Cl<sub>8</sub>In<sub>3</sub>MgNa<sub>3</sub> (R-3m)
functional: r2SCAN+rVV10
electron effective mass in the ab plane: 0.58 m₀
electron effective mass along [001]: 0.79 m₀

Cl<sub>5</sub>In<sub>4</sub>Li (I4/m)
functional: r2SCAN+rVV10
electron effective mass in the ab plane: 0.25 m₀
electron effective mass along [001]: 0.41 m₀

CrF<sub>6</sub>LiMg (P-31c)
functional: r2SCAN+U
electron effective mass in the ab plane: 25 m₀
electron effective mass along [001]: 11 m₀

Li<sub>6</sub>Np<sub>2</sub>O<sub>7</sub> (P-1)
functional: r2SCAN
electron effective mass along b: 5.0 m₀

LaInOSe2 (P4/nmm)
functional: r2SCAN
electron effective mass in the ab plane: 0.75 m₀
electron effective mass along [001]: 6.4 m₀

Pb2Ge(SeO3)4 (P21/c)
functional: r2SCAN
electron effective mass m<sub>e</sub>* at 3° to [10−1]: 0.76 m₀
electron effective mass m<sub>e</sub>* at 5° to [101]: 1.4 m₀
electron effective mass along b: 2.0 m₀

MgNi<sub>4</sub>O<sub>9</sub> (P2/c)
functional: r2SCAN+U
effective mass of electrons at an angle of 7° to the crystallographic a axis: 0.85 m₀
effective electron mass at 7° to the ab-plane normal: 1.8 m₀
electron effective mass along b: 19 m₀

ordered Mg<sub>0.5</sub>Zn<sub>0.5</sub>Te (Pmn2<sub>1</sub>)
functional: r2SCAN+rVV10
m<sub>e</sub>* along a: 0.15 m₀
electron effective mass along [001]: 0.18 m₀
electron effective mass along b: 0.19 m₀

Br<sub>2</sub>Mn<sub>2</sub>Se (R-3m)
functional: r2SCAN+rVV10
electron effective mass in the ab plane: 0.93 m₀

Co<sub>3</sub>CrLi<sub>3</sub>O<sub>8</sub> (C2/m)
functional: r2SCAN+U
electron effective mass along b: 1.8 m₀
effective mass of electrons at an angle of 4° to the crystallographic a axis: 49 m₀

Ag<sub>2</sub>BaF<sub>8</sub>Ru (P2/m)
functional: r2SCAN
electron effective mass along [001]: 26 m₀

hexagonal Al<sub>2</sub>CaO<sub>4</sub>
functional: r2SCAN
electron effective mass in the ab plane: 0.45 m₀
electron effective mass along [001]: 0.46 m₀

C<sub>15</sub>H<sub>17</sub>N<sub>3</sub>O<sub>5</sub> (P2<sub>1</sub>)
functional: r2SCAN+rVV10
m<sub>e</sub>* at 3° from c: 9.8 m₀
electron effective mass along b: 13 m₀

BiIr2Ti2Sb (Pm, no. 6)
functional: r2SCAN
conduction-band effective mass along the [101] axis: 0.77 m₀
conduction-band effective mass along the [10−1] axis: 0.83 m₀
electron effective mass along b: 0.85 m₀

Bi5Al3Cl12 (R-3c)
functional: r2SCAN+rVV10
electron effective mass in the ab plane: 5.7 m₀
electron effective mass along [001]: 5.4 m₀

Cr<sub>4</sub>Mn<sub>5</sub>O<sub>12</sub> (P-1)
functional: r2SCAN+U
effective mass of electrons at an angle of 12° to the crystallographic b axis: 4.6 m₀
electron effective mass m<sub>e</sub>* at 18° to [111]: 9.7 m₀
electron effective mass m<sub>e</sub>* at 18° to [10−1]: 48 m₀